Relaxed structures from a DFT study of an adatom of Cs on free-standing monolayer 2H-WSe2

They can include metastable forms and reference structures, such as a clean host or a free molecule. Learned potentials proposed many of the starting structures, and made any amorphous part.

A slab (CsSe72W36, charge +1), relaxed in r2SCAN+rVV10:
109
Lattice="19.7951 0 0 -9.8975 17.143 0 0 0 19" pbc="T T F"
Se 0.001 1.904 6.299
Se 3.303 1.906 6.288
Se 6.6 1.906 6.284
Se 9.899 1.906 6.281
Se 13.197 1.907 6.284
Se 16.494 1.906 6.289
Se -1.651 4.761 6.286
Se 1.652 4.76 6.286
Se 4.951 4.761 6.283
Se 8.249 4.762 6.281
Se 11.547 4.762 6.281
Se 14.845 4.762 6.284
Se -3.3 7.618 6.281
Se 0 7.617 6.282
Se 3.3 7.618 6.281
Se 6.599 7.618 6.281
Se 9.898 7.618 6.281
Se 13.196 7.619 6.281
Se -4.95 10.476 6.282
Se -1.65 10.476 6.28
Se 1.65 10.476 6.28
Se 4.949 10.475 6.281
Se 8.249 10.475 6.284
Se 11.546 10.475 6.284
Se -6.6 13.332 6.286
Se -3.3 13.335 6.283
Se 0 13.334 6.28
Se 3.301 13.334 6.282
Se 6.6 13.332 6.286
Se 9.898 13.33 6.289
Se -8.248 16.19 6.299
Se -4.948 16.192 6.286
Se -1.649 16.192 6.282
Se 1.651 16.192 6.282
Se 4.95 16.192 6.287
Se 8.249 16.191 6.299
W 6.602 0.002 7.95
W 9.899 0.001 7.947
W 8.251 2.859 7.948
W 11.547 2.859 7.948
W -3.302 5.716 7.95
W 3.302 5.715 7.949
W 6.601 5.714 7.948
W 9.898 5.714 7.947
W 13.195 5.715 7.948
W -4.95 8.571 7.947
W -1.65 8.571 7.947
W 1.65 8.571 7.946
W 4.95 8.57 7.947
W 8.248 8.569 7.948
W 11.547 8.57 7.948
W -3.3 11.428 7.947
W 0 11.429 7.946
W 3.299 11.428 7.947
W 6.598 11.425 7.95
W -1.649 14.287 7.947
W 1.65 14.287 7.947
W 0 -0.001 7.964
W 3.307 0.005 7.956
W 13.195 0.002 7.95
W 16.489 0.004 7.957
W 1.659 2.861 7.956
W 4.953 2.859 7.953
W 14.844 2.859 7.954
W 18.138 2.862 7.956
W 0 5.714 7.95
W 9.897 11.424 7.953
W 13.196 11.426 7.95
W -4.949 14.286 7.951
W 4.949 14.286 7.951
W 8.248 14.276 7.956
W 11.548 14.276 7.956
Se 0.001 1.92 9.615
Se 3.308 1.909 9.622
Se 6.605 1.906 9.615
Se 9.899 1.906 9.613
Se 13.192 1.906 9.616
Se 16.489 1.909 9.622
Se -1.653 4.77 9.617
Se 1.654 4.77 9.616
Se 4.954 4.766 9.615
Se 8.25 4.763 9.613
Se 11.546 4.763 9.614
Se 14.842 4.767 9.616
Se -3.3 7.622 9.613
Se 0 7.622 9.612
Se 3.3 7.621 9.612
Se 6.599 7.618 9.613
Se 9.897 7.617 9.613
Se 13.196 7.619 9.613
Se -4.947 10.474 9.613
Se -1.649 10.476 9.611
Se 1.649 10.476 9.611
Se 4.946 10.473 9.613
Se 8.246 10.47 9.615
Se 11.548 10.47 9.616
Se -6.592 13.326 9.618
Se -3.296 13.332 9.613
Se 0 13.333 9.612
Se 3.296 13.332 9.613
Se 6.593 13.326 9.617
Se 9.897 13.324 9.622
Se -8.234 16.182 9.616
Se -4.939 16.19 9.617
Se -1.646 16.191 9.613
Se 1.647 16.19 9.613
Se 4.94 16.189 9.617
Se 8.235 16.182 9.616
Cs 19.791 0.001 12.72

A slab (CsSe72W36, net moment 1 μB), relaxed in r2SCAN+rVV10:
109
Lattice="19.7951 0 0 -9.8975 17.143 0 0 0 19" pbc="T T F"
Se 0 1.909 6.383
Se 3.306 1.909 6.369
Se 6.602 1.907 6.372
Se 9.898 1.907 6.369
Se 13.194 1.908 6.372
Se 16.49 1.909 6.369
Se -1.652 4.766 6.371
Se 1.653 4.766 6.37
Se 4.952 4.764 6.372
Se 8.249 4.763 6.37
Se 11.546 4.763 6.37
Se 14.843 4.764 6.372
Se -3.3 7.621 6.369
Se 0 7.621 6.369
Se 3.301 7.621 6.369
Se 6.6 7.619 6.369
Se 9.898 7.619 6.37
Se 13.195 7.619 6.369
Se -4.948 10.476 6.369
Se -1.65 10.477 6.368
Se 1.65 10.477 6.368
Se 4.949 10.476 6.369
Se 8.248 10.474 6.372
Se 11.547 10.473 6.372
Se -6.597 13.33 6.371
Se -3.298 13.334 6.369
Se 0 13.335 6.368
Se 3.298 13.334 6.369
Se 6.598 13.33 6.371
Se 9.898 13.327 6.369
Se -8.245 16.19 6.383
Se -4.945 16.192 6.371
Se -1.648 16.192 6.369
Se 1.648 16.192 6.369
Se 4.945 16.193 6.37
Se 8.246 16.19 6.383
W 0 0.001 8.042
W 3.313 0.011 8.034
W 6.603 0.001 8.034
W 9.898 0.003 8.033
W 13.193 0.001 8.034
W 16.483 0.011 8.034
W 1.665 2.865 8.034
W 4.951 2.859 8.037
W 8.252 2.86 8.034
W 11.544 2.86 8.034
W 14.844 2.859 8.037
W 18.13 2.865 8.034
W -3.301 5.719 8.033
W 0.001 5.718 8.033
W 3.302 5.719 8.033
W 6.602 5.717 8.034
W 9.898 5.715 8.034
W 13.194 5.717 8.034
W -4.95 8.571 8.032
W -1.65 8.573 8.031
W 1.65 8.573 8.031
W 4.951 8.571 8.032
W 8.248 8.568 8.034
W 11.547 8.568 8.034
W -6.596 11.426 8.034
W -3.298 11.429 8.031
W 0 11.429 8.031
W 3.299 11.429 8.031
W 6.597 11.425 8.034
W 9.898 11.427 8.037
W -4.947 14.285 8.033
W -1.649 14.287 8.032
W 1.649 14.286 8.032
W 4.947 14.286 8.033
W 8.25 14.27 8.034
W 11.546 14.27 8.034
Se 0 1.93 9.683
Se 3.307 1.91 9.702
Se 6.605 1.906 9.697
Se 9.898 1.906 9.697
Se 13.191 1.906 9.696
Se 16.488 1.91 9.702
Se -1.653 4.771 9.695
Se 1.654 4.771 9.696
Se 4.953 4.768 9.696
Se 8.249 4.763 9.698
Se 11.546 4.763 9.698
Se 14.843 4.768 9.697
Se -3.299 7.623 9.695
Se 0 7.624 9.694
Se 3.3 7.623 9.695
Se 6.599 7.62 9.697
Se 9.898 7.618 9.698
Se 13.197 7.62 9.697
Se -4.946 10.475 9.696
Se -1.649 10.477 9.694
Se 1.649 10.477 9.694
Se 4.947 10.475 9.696
Se 8.246 10.471 9.697
Se 11.55 10.471 9.697
Se -6.593 13.327 9.696
Se -3.296 13.332 9.695
Se 0 13.334 9.694
Se 3.296 13.332 9.695
Se 6.593 13.327 9.696
Se 9.898 13.325 9.703
Se -8.227 16.18 9.683
Se -4.939 16.191 9.696
Se -1.646 16.19 9.696
Se 1.647 16.19 9.696
Se 4.94 16.191 9.696
Se 8.228 16.18 9.683
Cs 0 0.007 12.632

A slab (CsSe72W36, net moment 1 μB), relaxed in r2SCAN+rVV10:
109
Lattice="19.7951 0 0 -9.8975 17.143 0 0 0 19" pbc="T T F"
Se 0.003 1.907 6.371
Se 3.305 1.903 6.364
Se 6.6 1.903 6.365
Se 9.895 1.903 6.365
Se 13.19 1.903 6.364
Se 16.492 1.907 6.373
Se -1.65 4.764 6.367
Se 1.653 4.766 6.365
Se 4.95 4.761 6.363
Se 8.248 4.761 6.363
Se 11.545 4.761 6.363
Se 14.842 4.765 6.366
Se -3.3 7.619 6.367
Se 0 7.619 6.367
Se 3.3 7.619 6.364
Se 6.599 7.617 6.362
Se 9.897 7.617 6.362
Se 13.195 7.619 6.364
Se -4.949 10.475 6.364
Se -1.65 10.475 6.366
Se 1.649 10.475 6.364
Se 4.947 10.474 6.364
Se 8.248 10.472 6.364
Se 11.548 10.474 6.364
Se -6.598 13.331 6.367
Se -3.299 13.332 6.365
Se -0.001 13.332 6.365
Se 3.298 13.331 6.367
Se 6.596 13.327 6.363
Se 9.899 13.326 6.363
Se -8.245 16.187 6.367
Se -4.949 16.19 6.367
Se -1.65 16.188 6.365
Se 1.649 16.19 6.368
Se 4.945 16.187 6.368
Se 8.248 16.185 6.374
W 3.3 0 8.031
W 13.195 0.001 8.031
W -1.649 2.866 8.029
W 1.664 2.863 8.027
W 4.952 2.858 8.028
W 8.248 2.857 8.027
W 11.544 2.858 8.029
W 14.83 2.863 8.027
W -3.3 5.715 8.031
W 0 5.715 8.031
W 3.305 5.716 8.028
W 6.598 5.714 8.026
W 9.897 5.714 8.027
W 13.191 5.716 8.028
W -1.65 8.571 8.029
W 1.652 8.572 8.028
W 4.95 8.569 8.027
W 8.248 8.568 8.026
W 11.545 8.569 8.027
W 14.844 8.572 8.028
W -6.597 11.425 8.028
W -3.301 11.427 8.029
W 0.001 11.428 8.029
W 3.297 11.425 8.028
W 6.598 11.423 8.028
W 9.898 11.422 8.028
W -4.948 14.284 8.029
W -1.65 14.285 8.029
W 1.648 14.284 8.03
W 4.95 14.28 8.031
W 8.247 14.266 8.026
W 11.546 14.28 8.03
W -9.887 17.139 8.028
W -3.297 17.141 8.029
W -0.003 17.141 8.029
W 6.588 17.138 8.029
Se 0.015 1.914 9.677
Se 3.309 1.905 9.692
Se 6.601 1.904 9.691
Se 9.894 1.904 9.691
Se 13.187 1.906 9.693
Se 16.481 1.914 9.677
Se -1.65 4.769 9.695
Se 1.657 4.768 9.69
Se 4.953 4.763 9.691
Se 8.248 4.762 9.69
Se 11.543 4.763 9.691
Se 14.838 4.768 9.691
Se -3.301 7.622 9.691
Se 0.001 7.622 9.691
Se 3.302 7.62 9.691
Se 6.599 7.617 9.69
Se 9.896 7.617 9.69
Se 13.194 7.62 9.691
Se -4.949 10.475 9.692
Se -1.65 10.476 9.691
Se 1.649 10.475 9.692
Se 4.947 10.472 9.69
Se 8.248 10.469 9.69
Se 11.548 10.472 9.691
Se -6.596 13.328 9.691
Se -3.298 13.332 9.692
Se -0.002 13.332 9.692
Se 3.297 13.328 9.691
Se 6.596 13.322 9.692
Se 9.899 13.322 9.692
Se -8.242 16.184 9.694
Se -4.946 16.189 9.692
Se -1.65 16.188 9.693
Se 1.646 16.189 9.692
Se 4.942 16.184 9.695
Se 8.248 16.171 9.673
Cs 18.149 0.926 12.638

A slab (CsSe72W36, net moment 1 μB), relaxed in r2SCAN+rVV10:
109
Lattice="19.7951 0 0 -9.8975 17.143 0 0 0 19" pbc="T T F"
Se 0.001 1.908 6.38
Se 3.308 1.908 6.366
Se 6.604 1.907 6.373
Se 9.899 1.907 6.371
Se 13.195 1.906 6.373
Se 16.491 1.909 6.367
Se -1.653 4.765 6.369
Se 1.653 4.764 6.37
Se 4.953 4.763 6.372
Se 8.25 4.763 6.371
Se 11.547 4.763 6.371
Se 14.842 4.764 6.372
Se -3.3 7.621 6.37
Se -0.001 7.62 6.37
Se 3.299 7.619 6.37
Se 6.599 7.618 6.37
Se 9.897 7.618 6.371
Se 13.195 7.619 6.37
Se -4.948 10.475 6.369
Se -1.65 10.476 6.369
Se 1.649 10.476 6.369
Se 4.946 10.474 6.369
Se 8.246 10.471 6.372
Se 11.546 10.473 6.372
Se -6.597 13.328 6.369
Se -3.298 13.333 6.37
Se 0 13.333 6.369
Se 3.297 13.333 6.37
Se 6.596 13.329 6.369
Se 9.896 13.325 6.367
Se -8.244 16.189 6.38
Se -4.943 16.192 6.369
Se -1.646 16.19 6.369
Se 1.649 16.191 6.369
Se 4.945 16.191 6.37
Se 8.246 16.189 6.379
W 0 -0.001 8.036
W 3.314 0.01 8.032
W 6.604 -0.001 8.033
W 9.899 0.001 8.034
W 13.193 -0.001 8.033
W 16.485 0.01 8.032
W 1.668 2.862 8.031
W 4.953 2.858 8.036
W 8.253 2.86 8.035
W 11.546 2.86 8.035
W 14.846 2.859 8.036
W 18.131 2.864 8.032
W -3.302 5.718 8.033
W -0.001 5.715 8.032
W 3.302 5.717 8.033
W 6.602 5.715 8.035
W 9.898 5.714 8.036
W 13.194 5.717 8.035
W -4.95 8.571 8.034
W -1.65 8.573 8.033
W 1.649 8.572 8.033
W 4.949 8.57 8.033
W 8.247 8.567 8.035
W 11.547 8.569 8.035
W -6.597 11.424 8.033
W -3.298 11.428 8.033
W -0.001 11.428 8.033
W 3.297 11.428 8.033
W 6.594 11.424 8.033
W 9.896 11.426 8.036
W -4.947 14.286 8.033
W -1.648 14.285 8.033
W 1.649 14.286 8.033
W 4.947 14.285 8.032
W 8.249 14.269 8.032
W 11.545 14.269 8.031
Se 0.002 1.926 9.679
Se 3.308 1.908 9.701
Se 6.606 1.906 9.696
Se 9.899 1.905 9.698
Se 13.193 1.905 9.696
Se 16.491 1.909 9.7
Se -1.654 4.768 9.695
Se 1.654 4.768 9.694
Se 4.953 4.766 9.697
Se 8.25 4.763 9.699
Se 11.547 4.763 9.699
Se 14.843 4.767 9.697
Se -3.299 7.622 9.696
Se -0.001 7.621 9.694
Se 3.299 7.62 9.696
Se 6.598 7.618 9.698
Se 9.897 7.618 9.699
Se 13.196 7.62 9.698
Se -4.947 10.475 9.696
Se -1.65 10.476 9.696
Se 1.648 10.476 9.696
Se 4.945 10.474 9.696
Se 8.244 10.47 9.696
Se 11.548 10.472 9.696
Se -6.594 13.326 9.694
Se -3.297 13.333 9.694
Se 0 13.333 9.695
Se 3.297 13.332 9.695
Se 6.594 13.326 9.694
Se 9.896 13.325 9.7
Se -8.228 16.18 9.679
Se -4.94 16.191 9.695
Se -1.646 16.189 9.696
Se 1.648 16.19 9.697
Se 4.942 16.19 9.694
Se 8.23 16.179 9.681
Cs 0.008 0.001 12.634

A slab (CsSe72W36, charge +1), relaxed in HSE06:
109
Lattice="19.7233 0 0 -9.8616 17.0809 0 0 0 19" pbc="T T F"
Se 9.862 1.898 6.25
Se -3.288 7.591 6.25
Se 3.288 7.591 6.25
Se 6.575 7.591 6.25
Se 13.148 7.591 6.25
Se -1.644 10.438 6.25
Se 1.644 10.438 6.249
Se 4.931 10.437 6.25
Se 0 13.286 6.25
Se 0 1.898 6.263
Se 3.291 1.9 6.255
Se 6.576 1.899 6.252
Se 13.148 1.899 6.252
Se 16.433 1.9 6.255
Se -1.645 4.745 6.253
Se 1.645 4.745 6.253
Se 4.933 4.745 6.251
Se 8.219 4.745 6.25
Se 11.505 4.745 6.25
Se 14.791 4.745 6.252
Se 0 7.591 6.25
Se 9.862 7.591 6.25
Se -4.931 10.437 6.25
Se 8.218 10.436 6.252
Se 11.505 10.436 6.252
Se -6.575 13.283 6.254
Se -3.288 13.285 6.251
Se 3.288 13.285 6.251
Se 6.575 13.283 6.253
Se 9.862 13.281 6.255
Se -8.217 16.131 6.263
Se -4.93 16.133 6.253
Se -1.643 16.132 6.25
Se 1.643 16.132 6.25
Se 4.93 16.133 6.253
Se 8.217 16.131 6.263
W 0 -0.001 7.922
W 3.294 0.004 7.918
W 6.577 0.001 7.914
W 9.862 0 7.912
W 13.146 0.001 7.914
W 16.429 0.004 7.918
W 4.935 2.849 7.916
W 8.22 2.847 7.913
W 11.504 2.847 7.913
W 14.788 2.849 7.916
W 1.651 2.851 7.918
W 18.073 2.851 7.918
W -3.289 5.695 7.914
W 0 5.694 7.914
W 3.29 5.695 7.913
W 6.576 5.694 7.913
W 9.862 5.693 7.912
W 13.147 5.694 7.913
W -4.931 8.54 7.912
W -1.644 8.54 7.912
W 1.644 8.54 7.912
W 4.931 8.54 7.912
W 8.218 8.538 7.913
W 11.505 8.539 7.913
W -6.574 11.384 7.914
W -3.288 11.387 7.912
W 0 11.387 7.911
W 3.287 11.387 7.912
W 6.574 11.384 7.914
W 9.861 11.382 7.916
W -4.931 14.234 7.915
W -1.643 14.235 7.912
W 1.644 14.235 7.912
W 4.93 14.234 7.915
W 8.218 14.226 7.918
W 11.505 14.225 7.918
Se 0 1.911 9.572
Se 3.295 1.903 9.579
Se 6.58 1.899 9.576
Se 9.862 1.898 9.574
Se 13.143 1.899 9.576
Se 16.428 1.903 9.579
Se 4.935 4.749 9.575
Se 8.219 4.745 9.574
Se 11.504 4.745 9.574
Se 14.789 4.749 9.576
Se -1.647 4.753 9.576
Se 1.647 4.753 9.576
Se -3.288 7.594 9.574
Se 0 7.594 9.573
Se 3.288 7.594 9.574
Se 6.574 7.591 9.574
Se 9.861 7.59 9.574
Se 13.149 7.591 9.574
Se -4.929 10.436 9.574
Se -1.643 10.438 9.573
Se 1.643 10.438 9.573
Se 4.929 10.436 9.574
Se 8.216 10.433 9.576
Se 11.507 10.433 9.576
Se -6.569 13.278 9.576
Se -3.285 13.284 9.574
Se 0 13.285 9.573
Se 3.285 13.283 9.574
Se 6.569 13.278 9.576
Se 9.861 13.276 9.579
Se -8.207 16.125 9.573
Se -4.922 16.131 9.576
Se -1.641 16.131 9.574
Se 1.641 16.131 9.574
Se 4.922 16.13 9.576
Se 8.207 16.125 9.573
Cs 0.001 0.002 12.751

A slab (CsSe72W36, net moment 1 μB), relaxed in HSE06:
109
Lattice="19.7233 0 0 -9.8616 17.0809 0 0 0 19" pbc="T T F"
Se 0 1.901 6.375
Se 3.293 1.901 6.359
Se 6.577 1.899 6.36
Se 9.862 1.899 6.355
Se 13.146 1.899 6.36
Se 16.431 1.901 6.359
Se -1.646 4.747 6.36
Se 1.646 4.747 6.36
Se 4.933 4.746 6.36
Se 8.219 4.745 6.356
Se 11.505 4.745 6.356
Se 14.79 4.746 6.36
Se -3.288 7.592 6.356
Se 0 7.592 6.357
Se 3.288 7.592 6.356
Se 6.576 7.591 6.355
Se 9.862 7.591 6.356
Se 13.148 7.591 6.355
Se -4.93 10.438 6.356
Se -1.644 10.438 6.354
Se 1.644 10.438 6.354
Se 4.931 10.438 6.356
Se 8.218 10.436 6.36
Se 11.506 10.436 6.36
Se -6.574 13.282 6.36
Se -3.286 13.285 6.357
Se 0 13.286 6.354
Se 3.287 13.285 6.357
Se 6.574 13.282 6.36
Se 9.862 13.279 6.359
Se -8.215 16.13 6.375
Se -4.928 16.133 6.36
Se -1.643 16.132 6.356
Se 1.643 16.132 6.356
Se 4.928 16.133 6.36
Se 8.215 16.13 6.375
W 0 0 8.029
W 3.301 0.011 8.022
W 6.579 0 8.018
W 9.862 0.002 8.016
W 13.144 -0.001 8.018
W 16.422 0.011 8.022
W 4.933 2.848 8.021
W 8.222 2.849 8.017
W 11.502 2.849 8.017
W 14.79 2.848 8.021
W 1.66 2.853 8.022
W 18.063 2.853 8.022
W -3.289 5.698 8.018
W 0 5.697 8.019
W 3.289 5.698 8.018
W 6.578 5.696 8.017
W 9.862 5.694 8.016
W 13.146 5.696 8.017
W -4.932 8.54 8.016
W -1.644 8.542 8.015
W 1.644 8.542 8.015
W 4.933 8.54 8.016
W 8.218 8.536 8.017
W 11.506 8.536 8.017
W -6.571 11.384 8.018
W -3.286 11.387 8.015
W 0 11.387 8.014
W 3.286 11.387 8.015
W 6.572 11.383 8.018
W 9.862 11.385 8.021
W -4.928 14.232 8.019
W -1.642 14.234 8.015
W 1.643 14.234 8.015
W 4.928 14.233 8.019
W 8.221 14.217 8.022
W 11.503 14.217 8.022
Se 0 1.92 9.667
Se 3.298 1.904 9.685
Se 6.582 1.899 9.676
Se 9.862 1.899 9.676
Se 13.142 1.899 9.676
Se 16.426 1.904 9.685
Se 8.22 4.746 9.676
Se 11.504 4.746 9.676
Se -1.648 4.754 9.677
Se 1.648 4.754 9.678
Se 4.935 4.751 9.676
Se 14.788 4.751 9.677
Se -3.287 7.596 9.676
Se 0 7.597 9.675
Se 3.288 7.596 9.676
Se 6.575 7.591 9.677
Se 9.862 7.59 9.676
Se 13.149 7.591 9.677
Se -4.927 10.436 9.676
Se -1.643 10.439 9.674
Se 1.643 10.439 9.674
Se 4.928 10.436 9.676
Se 8.215 10.432 9.676
Se 11.509 10.432 9.676
Se -6.568 13.277 9.678
Se -3.283 13.283 9.675
Se 0 13.284 9.674
Se 3.283 13.283 9.675
Se 6.568 13.277 9.677
Se 9.862 13.274 9.685
Se -8.199 16.121 9.667
Se -4.92 16.131 9.677
Se -1.64 16.13 9.676
Se 1.64 16.13 9.676
Se 4.92 16.131 9.678
Se 8.198 16.121 9.667
Cs -0.001 0 12.646

A slab (CsSe72W36, net moment 1 μB), relaxed in HSE06:
109
Lattice="19.7233 0 0 -9.8616 17.0809 0 0 0 19" pbc="T T F"
Se 3.294 1.898 6.345
Se 6.576 1.898 6.344
Se 9.86 1.897 6.344
Se 13.144 1.898 6.344
Se -1.643 4.748 6.347
Se 1.647 4.75 6.346
Se 4.933 4.746 6.343
Se 8.218 4.745 6.342
Se 11.503 4.746 6.343
Se 14.788 4.749 6.346
Se -3.288 7.593 6.346
Se 0 7.593 6.346
Se 3.289 7.592 6.343
Se 6.575 7.591 6.342
Se 9.861 7.591 6.342
Se 13.148 7.593 6.343
Se -4.931 10.438 6.343
Se -1.643 10.438 6.344
Se 1.643 10.439 6.344
Se 4.93 10.437 6.344
Se 8.219 10.435 6.344
Se 11.506 10.437 6.343
Se -6.573 13.283 6.346
Se -3.287 13.285 6.344
Se 0 13.285 6.344
Se 3.287 13.284 6.346
Se 6.573 13.28 6.344
Se 9.863 13.279 6.345
Se -8.214 16.13 6.348
Se -4.93 16.132 6.346
Se -1.643 16.131 6.343
Se 1.643 16.132 6.346
Se 4.927 16.129 6.349
Se 0.004 1.901 6.352
Se 16.433 1.902 6.354
Se 8.22 16.126 6.355
W 3.291 0 8.007
W 6.576 0 8.004
W 9.86 -0.001 8.004
W 13.145 0.003 8.006
W 4.936 2.85 8.004
W 8.218 2.848 8.003
W 11.502 2.848 8.004
W -1.641 2.856 8.006
W 1.657 2.853 8.005
W 14.777 2.854 8.005
W -3.289 5.696 8.006
W 0 5.697 8.006
W 3.293 5.697 8.004
W 6.575 5.694 8.003
W 9.86 5.695 8.002
W 13.145 5.697 8.004
W -4.933 8.542 8.004
W -1.643 8.542 8.004
W 1.646 8.541 8.004
W 4.932 8.539 8.003
W 8.218 8.538 8.003
W 11.504 8.539 8.003
W -6.574 11.385 8.004
W -3.287 11.387 8.003
W 0 11.387 8.003
W 3.286 11.385 8.004
W 6.574 11.384 8.004
W 9.863 11.382 8.004
W -4.929 14.234 8.005
W -1.643 14.234 8.003
W 1.642 14.234 8.005
W 4.932 14.228 8.007
W 8.217 14.215 8.005
W 11.506 14.23 8.007
W -9.852 17.079 8.006
W 6.567 17.077 8.006
Se 16.423 1.908 9.65
Se 8.22 16.115 9.649
Se 0.014 1.906 9.652
Se 3.298 1.899 9.664
Se 6.578 1.899 9.663
Se 9.858 1.898 9.662
Se 13.139 1.9 9.665
Se 4.935 4.747 9.664
Se 8.219 4.745 9.662
Se 11.501 4.748 9.663
Se -1.643 4.754 9.666
Se 1.651 4.753 9.663
Se 14.785 4.752 9.663
Se -3.289 7.597 9.663
Se 0.001 7.596 9.663
Se 3.29 7.593 9.663
Se 6.576 7.591 9.662
Se 9.86 7.591 9.662
Se 13.147 7.594 9.663
Se -4.93 10.438 9.663
Se -1.643 10.439 9.663
Se 1.643 10.439 9.663
Se 4.929 10.435 9.662
Se 8.219 10.432 9.662
Se 11.507 10.435 9.663
Se -6.571 13.281 9.663
Se -3.285 13.285 9.663
Se -0.001 13.284 9.663
Se 3.285 13.281 9.663
Se 6.572 13.275 9.666
Se 9.864 13.274 9.664
Se -8.21 16.127 9.665
Se -4.927 16.131 9.664
Se -1.643 16.131 9.663
Se 1.64 16.132 9.663
Se 4.923 16.127 9.664
Cs 18.073 0.941 12.658

A slab (CsSe72W36, charge -1), relaxed in r2SCAN+rVV10:
109
Lattice="19.7951 0 0 -9.8975 17.143 0 0 0 19" pbc="T T F"
Se 3.311 1.908 6.431
Se 6.607 1.906 6.442
Se 9.9 1.904 6.438
Se 13.199 1.905 6.443
Se 16.489 1.906 6.433
Se -1.649 4.767 6.439
Se 1.657 4.768 6.422
Se 4.958 4.763 6.442
Se 8.253 4.761 6.429
Se 11.55 4.762 6.442
Se 14.845 4.762 6.429
Se -3.296 7.619 6.438
Se 0.001 7.619 6.436
Se 3.306 7.618 6.439
Se 6.602 7.616 6.437
Se 9.903 7.616 6.441
Se 13.198 7.616 6.436
Se -4.945 10.473 6.439
Se -1.646 10.474 6.426
Se 1.654 10.477 6.439
Se 4.95 10.472 6.426
Se 8.252 10.473 6.443
Se 11.55 10.469 6.429
Se -6.59 13.326 6.439
Se -3.296 13.329 6.437
Se 0.005 13.332 6.439
Se 3.3 13.331 6.435
Se 6.601 13.326 6.438
Se 9.898 13.322 6.432
Se -4.937 16.188 6.423
Se -1.644 16.192 6.441
Se 1.65 16.189 6.427
Se 4.947 16.19 6.439
Se 8.246 16.186 6.434
Se 0.008 1.905 6.451
Se -8.24 16.191 6.454
W 3.34 0.008 8.095
W 16.499 0.003 8.095
W 1.679 2.883 8.093
W 4.951 2.854 8.101
W 8.257 2.869 8.1
W 11.544 2.854 8.1
W 14.851 2.87 8.101
W 18.128 2.86 8.093
W 0.018 5.712 8.096
W 3.293 5.708 8.097
W 6.617 5.712 8.1
W 9.889 5.707 8.101
W 13.21 5.713 8.1
W 16.482 5.711 8.098
W -1.645 8.582 8.097
W 1.649 8.568 8.096
W 4.957 8.581 8.098
W 8.248 8.563 8.1
W 11.555 8.577 8.1
W 14.844 8.566 8.098
W -3.284 11.422 8.097
W -0.009 11.421 8.096
W 3.314 11.425 8.097
W 6.585 11.417 8.098
W 9.915 11.421 8.101
W 13.189 11.415 8.098
W -4.939 14.297 8.097
W -1.649 14.281 8.097
W 1.656 14.295 8.097
W 4.946 14.279 8.097
W 8.255 14.282 8.095
W 11.544 14.261 8.094
W -3.305 17.136 8.098
W 0.016 17.141 8.098
W 3.285 17.134 8.098
W 9.878 17.13 8.103
Se 0.009 1.931 9.73
Se -8.219 16.179 9.73
Se 3.309 1.907 9.763
Se 6.608 1.904 9.757
Se 9.9 1.903 9.761
Se 13.198 1.903 9.756
Se 16.492 1.905 9.762
Se -1.649 4.769 9.752
Se 1.657 4.771 9.768
Se 4.957 4.766 9.756
Se 8.252 4.761 9.771
Se 11.55 4.762 9.758
Se 14.846 4.765 9.77
Se -3.295 7.62 9.756
Se 0.001 7.619 9.756
Se 3.305 7.62 9.754
Se 6.6 7.617 9.761
Se 9.903 7.616 9.758
Se 13.199 7.617 9.762
Se -4.943 10.474 9.755
Se -1.646 10.474 9.766
Se 1.653 10.477 9.753
Se 4.948 10.472 9.768
Se 8.249 10.472 9.755
Se 11.552 10.469 9.769
Se -6.589 13.324 9.753
Se -3.295 13.329 9.756
Se 0.005 13.331 9.754
Se 3.299 13.33 9.758
Se 6.599 13.324 9.754
Se 9.898 13.323 9.762
Se -4.934 16.187 9.769
Se -1.643 16.19 9.754
Se 1.65 16.187 9.768
Se 4.945 16.189 9.753
Se 8.224 16.173 9.753
Cs 0.021 0.023 12.578
